Formula  Symmetry  Case  Method  Remark  Result
bare Ir(111)  -  ordered monolayer of the phosphonic acid C12H24F3O3P (R-PO(OH)2 → RPO3H* + ½ H2, R = 12,12,12-trifluorododecyl), 3.93 molecules per nm², 1 per cell  rev-vdW-DF2  -  number of gauche defects in the tails 0 per cell; average number of bonds to the surface 2 per molecule; average O(molecule)–Ir(surface) bond distance 2.17 Å
polar orthorhombic (Pca21) Hf0.5Zr0.5O2 with Gd on 12.5% of the cation sites and compensating vacancies on 3.12% of the O sites  -  (111) film at -2% biaxial strain, one quasi-random Hf14Zr14Gd4O62 cell, uniform polarization reversal through the tetragonal structure  r2SCAN+rVV10  not checked against measurements; the tetragonal structure is distorted; the reversed state isn't stable  barrier toward the tetragonal phase 33.6 meV per formula unit
cuprite cuprous oxide  -  Mg–vacancy defect pair (Mg_Cu–V_O), lowest-energy structure taken separately for each charge  DD-r2SCAN  not checked against measurements  defect relaxation volume in charge state -1 at EF = E_VBM -28.1 Å³; relaxation volume ΔV_rel of the -1 charge state, Fermi energy at the conduction band edge -31.4 Å³; (dE_f/dε_∥)_min over orientations, (001) biaxial strain, tension positive, q = -1, EF = E_VBM -34 meV/%; largest (most positive) strain derivative of the formation energy among defect orientations, (001) biaxial tension, charge state -1, Fermi level at the valence band maximum 113 meV/%; rate of change of the formation energy with uniaxial-stress tensile strain along [110], q = -1, Fermi energy at the valence band edge, lowest value over orientations -47 meV/%; upper limit over orientations of the formation energy vs. tensile strain slope, uniaxial stress along [110], charge -1, Fermi energy at the valence band edge 79 meV/%
gas-phase protolysis Pt(MeCp)(CH3)2I + HI → Pt(MeCp)(CH3)I2 + CH4  -  -  transition-state theory with Eckart tunneling on ωB97M-V//ωB97X-D3(BJ)  this method missed its lab check on rates  high-pressure-limit log₁₀(reaction efficiency per collision) at 100 °C -19.3; high-pressure-limit log₁₀(reaction efficiency per collision) at 200 °C -16.3; high-pressure-limit log₁₀(reaction efficiency per collision) at 300 °C -14.3; high-pressure-limit log₁₀(reaction efficiency per collision) at 400 °C -12.9
hydroxylated m-HfO2(-111) surface (OH coverage: 2.3 nm⁻² terminal, 2.3 nm⁻² bridging)  -  band of the Hf-O stretch of OH bonded to Al and Hf (one mode per cell) at the reacting site after the step O-H* + AlEt3 → O-AlEt2* + C2H6, computational cell 1.3 nm² in area  PBEsol  not checked against measurements; the product may have lower forms; rough, from few k-points  in-plane IR intensity per cell (x + y) 0.4 km/mol
*N2H4 → *NH2NH + *H on Ru(0001) predosed with chlorine to 5.9 atoms nm⁻²  -  slab area 1.02 × 10⁻¹⁴ cm² per cell  harmonic transition-state theory on optB88-vdW//rev-vdW-DF2  the same calculation in rev-vdW-DF2 missed its lab check on clean surfaces' barriers  log10 of the forward rate constant in s⁻¹ at 200 °C 2.2; log10 of the forward rate constant in s⁻¹ at 300 °C 4.2; log10 of the forward rate constant in s⁻¹ at 400 °C 5.6; 300 °C reverse rate constant per site at unit coverages, log10(k/s⁻¹) 3.9
gas-phase ion-pair formation e⁻ + HNMe2 → NMe2⁺ (rearranged) + H⁻ + e⁻  -  parent molecule: dimethylamine  PBE0-D3(BJ)//ωB97X-D3(BJ)  not checked against measurements  thermochemical threshold Eth(0 K) 9.08 eV
MoH2Cp2 adsorbed on Si-terminated tetragonal MoSi2(112) precovered with 7.3 H per nm²  -  slab area 1.65 × 10⁻¹⁴ cm² per cell  optB88-vdW//rev-vdW-DF2  the same calculation in rev-vdW-DF2 missed its lab check on clean surfaces; the surface itself rearranges  adsorption energy E_ads (negative = bound) -1.44 eV
dissociation of adsorbed AlH2(CH3) into adsorbed AlH2 and CH3 on the (101) surface of θ-CuAl2, Al/Cu-terminated  -  -  RPBE//rev-vdW-DF2  this method puts whole depositions too far uphill  reaction energy with each species adsorbed separately 0.34 eV
diffusion of the interstitial O along the coincidence interface of C54 TiSi2(001) with Ti-terminated TiN(111)  -  matched at 7:19 surface cells, rotated by 4.2°, TiN strained by -3.1% and -3.6%, with a the shortest axis and c the longest  PBEsol  the same calculation in r2SCAN missed its lab check; an idealized interface; not relaxed in its magnetic state; the interface was relaxed in a higher electronic state  segregation energy referenced to the identical defect in bulk TiSi2 (negative values favor segregation) -2.72 eV
rutile SnO2  P42/mnm  Cr on Sn's site, charge 0, spin 1, about D2h symmetry, nucleus: O with 1 Cr at 1.96 Å and 2 Sn at 2.08 Å, 1.96 Å from the atom with the most spin, mean of 4 alike  HSE06  -  PAW-sphere p spin population of the atom -0.013 electrons
missing O atom near the interface of amorphous La2O3 with amorphous HfO2  -  interface 2, depth 4.1 Å into a-HfO2, 3 hafnium neighbors  HISS  one site in one model; a metastable level in HSE06; the glass itself may hold the carrier; the same calculation in HSE06 missed its lab check  trap energy ET − EV for the 0/-1 transition, with respect to the a-La2O3 valence band 4.83 eV; trap energy ET − EV for the -1/-2 transition, with respect to the a-La2O3 valence band 4.77 eV
a Si dangling bond (backed by three O) with P in place of the Si near the interface of SiO2 on Si(001) (model 2)  -  2.6 Å into the amorphous SiO2 from interface 1  HSE06  one site in one model  net spin polarization N↑ − N↓ in charge state 0 0.00 μB; shortest interatomic distance from the P atom to a bonded neighbour, O, charge state 0 1.607 Å; IAO charge on the phosphorus atom (q = 0) 1.31 e
a Si dangling bond (backed by two O and one Ge) near the interface of SiO2 on Ge(001)  -  1.1 Å into the amorphous SiO2 from interface 2, total charge 0, reaction: Si• + HF → Si-F + H  LC-ωPBE  one path at one site in one model; not checked against measurements  reaction energy from isolated reactants to isolated products -0.69 eV
monoclinic zirconia  -  Ni substitutional on Zr, spin-polarized, total moment 2 μB at charge state 0 and 1 μB at charge state -1  HISS  the same atoms are lower as another defect; a lower electronic state was found; such values missed their lab check  emission FWHM at 0 K for electron capture in charge state 0 0.58 eV
disilicon dinitride oxide  Cmc21  Al–P defect pair (Al_Si–P_Si), lowest-energy structure taken separately for each charge  HSE06  the supercell may bias an open shell's anisotropy; not checked against measurements  sensitivity of the defect formation energy to biaxial tensile strain in the (001) plane, charge state +1, electron chemical potential at the VBM 12 meV/%; formation energy strain slope, uniaxial tension ∥ [100], q = +1, EF − E_VBM = 0 -4 meV/%
reaction Zr(cyclo[CCHCHCHCH])(Cp)* → Zr(Cp)* + cyclo[CCHCHCHCH]* on Al-terminated D023-ZrAl3(110)  -  -  r2SCAN+rVV10//rev-vdW-DF2  the same calculation in rev-vdW-DF2 missed its lab check; an adsorbate's ring lies on the surface, and has nearly left its metal  transition-state energy relative to the adsorbed reactant 1.01 eV
zinc-blende GaAs  F-43m  Sn on Ga's site next to a vacancy of As, in its lowest form at each charge  HSE06  -  lowest principal value of the force dipole tensor at defect charge q = +2, Fermi level at the top of the valence band (positive when it dilates the crystal) 2.8 eV; second-largest principal value of the elastic dipole tensor Pij at q = +2 with the Fermi level at the valence band edge (positive sign for expansion) 6.1 eV; elastic dipole tensor, max. principal value (q = +2, EF at VBM, > 0 for expansion) 6.1 eV
amorphous GaZnO_x (Ga/Zn = 1/2)  -  H atom (neighbours Zn at 1.66 Å (which has 3 O), Zn at 1.70 Å (3 O); nearest O at 2.61 and 2.67 Å) at an O vacancy holding one H (charge -1; as H on metal; the missing O was bonded to 4 Zn; nearest metals Zn at 1.7 Å, Zn at 2.0 Å, Zn at 2.3 Å, Zn at 2.7 Å and Zn at 3.3 Å)  LAK on r2SCAN geometries  such values missed their lab check, which had only other elements; a learned potential made the glass; it may ionize in a larger cell; metals trap two of the electrons, and in HSE06 such forms are almost never as stable as charge +1; includes a lasting rearrangement of the glass  ²H NMR quadrupolar coupling parameter C_Q 0.069 MHz; EFG asymmetry parameter η 0.29
(110)-oriented ZnF2 surface  -  reaction Zn* + 2 F* + DME(g) → Zn vacancy + ZnF2(DME)(g) (DME = 1,2-dimethoxyethane) at a top Zn atom (originally bonded to 5 F), periodic surface cell, 1.65 nm² in area  HSE06-D3(BJ)//r2SCAN+rVV10  not checked against measurements  energy change of the overall reaction per etched atom 2.56 eV
clean Si(001)-(2×1) with the top three layers replaced by Ge  -  reaction SiH4(g) → SiH3* + H* (dissociative adsorption) at the two atoms of one dimer (bare Ge and bare Ge), slab model with a 2.36 nm² lateral cell  rev-vdW-DF2//r2SCAN+rVV10  r2SCAN+rVV10 missed its lab check on barriers  activation energy from the adsorbed state 0.83 eV; ΔE‡ measured from the infinitely separated reactants 0.50 eV; reverse activation energy 1.62 eV; ΔE‡_overall, largest rise from any state to a subsequent one 0.83 eV
Si(001)–Si3N4 interface  -  interstitial H (charge +1; 2.2 Å into the Si from the interface; nearest its centre are H at 0.0 Å, Si at 1.6 Å and Si at 1.8 Å) in a stack  PBEsol on HSE06 geometries  atoms' shifts narrowly missed their lab check; one small model of the interface  defect-induced initial-state N 1s core-level shift for one atom 3.7 Å from the defect center 0.43 eV; defect-induced initial-state Si 2p core-level shift for one atom 3.8 Å from the defect center 0.30 eV; defect-induced initial-state N 1s core-level shift for one atom 3.8 Å from the defect center 0.35 eV; defect-induced initial-state Si 2p core-level shift for one atom 3.9 Å from the defect center 0.42 eV
reactant complex of the gas-phase abstraction Rh(EtCp)(cod) + CH3 → Rh(cyclo[C(CH2CH2)CHCHCHCH])(cod) + CH4  -  doublet; cod: 1,5-cyclooctadiene  PW6B95-D3(BJ)//ωB97X-D3(BJ)  not checked against measurements  relative enthalpy ΔH at 298 K (isolated reactants taken as zero) -3.8 kJ mol⁻¹
α-AlF3(01-12) at its sixfold-coordinated site  -  reaction AlBr2* + F* + HBr(g) → AlBr3* + HF(g) at a top Al atom (originally bonded to 6 F), periodic surface cell, 1.92 nm² in area  HSE06-D3(BJ)//r2SCAN+rVV10  not checked against measurements; a state may be metastable  ΔE of ligand uptake 1.53 eV
AlSb  F-43m  O on Sb's site, charge +1, O relaxed off the site, no free-carrier scattering, 1e20 defects/cm³  PBEsol (partly with r2SCAN force constants) + T-matrix and Boltzmann transport  the same calculation in r2SCAN missed its lab check on dopants that give free carriers; the defect's scattering is probably a little low  reduction in lattice thermal conductivity at 300 K 74 %; increase in inverse thermal conductivity at 300 K 68 m K/kW
rutile GeO2  P42/mnm  Si on Ge's site next to a vacancy of O, charge +1, spin 1/2, about C2v symmetry, nucleus: O with 3 Ge at 1.88 to 1.90 Å, 1.9 Å from the atom with the most spin, mean of 4 alike  HSE06  this charge is never the stable one  PAW-sphere p spin population of the atom 0.024 electrons
reaction Mo((CH3)3CN)2(CH3NCH2)(N(CH3)2)* → Mo((CH3)3CN)2(N(CH3)2)* + CH3NCH2* on Si-terminated Mo5Si3(110)  -  -  optB88-vdW//rev-vdW-DF2  the same calculation in rev-vdW-DF2 missed its lab check; the barrier may be too low, as DFT didn't follow the whole path  transition-state energy relative to the adsorbed reactant 0.22 eV
beta-silicon nitride  -  C–C defect pair (C_Si–C_Si), μ_tot(q = +1) = 1 μB, μ_tot(q = 0) = 0 μB, q = +1 in a metastable atomic configuration  HSE06  the pair isn't bound at some charges  charge-state transition level (+1/0) referenced to the VBM 0.70 eV; charge-state transition level (+1/0) under the CBM 5.07 eV
fluorine-on-oxygen substitutional defect in amorphous indium-gallium-zinc oxide (In:Ga:Zn molar ratio of 5:1:3)  -  -  HISS  a learned potential made the glass; not checked against measurements; the sites that gave a value needn't be typical; some of the neutral vacancies are shallow in r2SCAN, and may ionise in a larger cell  standard deviation over sites of the Fermi level, counted upwards from the conduction band minimum, at which the ion takes two electrons and parts into a neutral O vacancy and a distant ion (charge +1) 0.29 eV
OH⁻-induced splitting of InF2(H2O)-OIn(OH)2(H2O) (In2O3 model cluster) at its In–O bond under aqueous conditions  -  reactants plus 3 explicit H2O, etchant conc. 1 M, hydrolysis route  B3LYP-D4/C-PCM  this method missed its lab check; the metal has fewer neighbors than in many solids, so may react far more easily than its film; the metal may hold too few waters; ωB97M-V's barriers on metals are below measured ones; forms with a further bridge, which can be much lower, were left out  Gibbs energy change at 25 °C on going from the structure at the foot of the ωB97M-V barrier to the one at its top 31.3 kJ mol⁻¹
amorphous In-Ga-Zn oxide (In:Ga:Zn = 10:1:1)  -  O atom (bonded to 4 In; 3.39 Å from the defect) at interstitial H (charge +1; as a hydroxyl; nearest metals In at 2.5 Å, In at 2.6 Å, In at 2.6 Å, In at 2.7 Å and In at 3.2 Å)  LAK on r2SCAN geometries  such values missed their lab check; a learned potential made the glass  ¹⁷O quadrupole coupling constant (C_Q) -2.16 MHz
amorphous phase of In-Ga-Zn-O with 1:2:1 cation stoichiometry  -  O atom (bonded to 2 In, 1 Ga and 1 Zn; 3.27 Å from the defect) at interstitial H (charge -1; as H on metal; nearest metals Zn at 1.7 Å, Ga at 1.9 Å, Zn at 2.4 Å, Ga at 2.5 Å and In at 3.4 Å)  r2SCAN  not checked against measurements; a learned potential made the glass; usually not the lowest form at this charge; without the cell's charged background, about 0.2 eV higher per unit of positive charge; with the core hole its sign may differ  initial-state oxygen 1s core-electron binding energy minus its mean value in the film without defects -0.45 eV; ΔEB(O 1s, initial state) with respect to the same site in the defect-free cell 0.00 eV